[DFT-PBEsol] ordered Sc0.5In0.25Al0.25N (space group R3m, rhombohedral): ε(0) = 38.1
[DFT-PBEsol] NaGaS2 (space group I-42d): ε(0) = 8.6
[DFT-PBEsol] PbLaO2F (space group P2_1/m, monoclinic): ε(0) = 13.1
[DFT-r2SCAN] ordered K0.75Rb0.25Br (space group Cmmm, orthorhombic), lattice fixed to that of K3RbCl4: ε(0) = 4.1
[DFT-r2SCAN] AgBiO2 (space group P2_1/m, monoclinic): ε(0) = 21.9
[DFT-PBEsol] AlInWO6 (space group P312, trigonal), (10-10) biaxial strain, ε = +2% (remark: doubtful: two programs disagree under PBEsol): ε(0) = 34.5
[DFT-PBEsol] CdMg2Se2Te (space group Cmc2_1, orthorhombic): ε(0) = 8.6
[DFT-r2SCAN] Li2GaBS4 (space group I-4): ε(0) = 7.5
[DFT-r2SCAN] ScTaN2O (space group Pmc21), on the lattice of YTaN2O: ε(0) = 34.3
[DFT-r2SCAN] chalcopyrite CuBS2, (110) biaxial strain, ε = +2%: ε(0) = 9.3
[DFT-PBEsol] sodium carbide (space group P-62m, hexagonal): ε(0) = 9.0
[r2SCAN+D3(BJ)-ATM] CsO (space group Cmce): ε(0) = 8.3
[DFT-PBEsol] Ga4SiO8 (space group C2/m, monoclinic): ε(0) = 11.0
[DFT-PBEsol] Ga6N5As (space group P31m, trigonal) (remark: doubtful): ε(0) = 13.0
[DFT-PBEsol] Zn2AsN3 (space group Cmc2_1, orthorhombic): ε(0) = 11.4
[DFT-PBEsol] BaMgTe2 (space group R3m, rhombohedral): ε(0) = 15.8
[DFT-r2SCAN] BaPtWO6 (space group P312, trigonal): ε(0) = 14.3
[r2SCAN+D4] LiLa2AuO2Te2 (space group P-4m2, tetragonal): ε(0) = 19.8
[DFT-r2SCAN] Na4BaP2 (space group R-3m, rhombohedral): ε(0) = 19.3
[DFT-r2SCAN] potassium bifluoride (space group R-3m, rhombohedral): ε(0) = 5.0
[DFT-r2SCAN] ordered K0.5Rb1.5PdO2 (space group Cm, monoclinic): ε(0) = 9.3
[r2SCAN+D3(BJ)-ATM] cubic diamond (carbon): ε(0) = 5.8 [lab value: static permittivity = 5.5 (diamond, 298 K)]
[DFT-PBEsol] ordered YSc0.5In0.5N2 (space group Cmmm, orthorhombic) (remark: doubtful): ε(0) = 95.0
[DFT-PBEsol] ordered Mg0.25Cd0.5Zn0.25S (space group R3m, rhombohedral): ε(0) = 8.9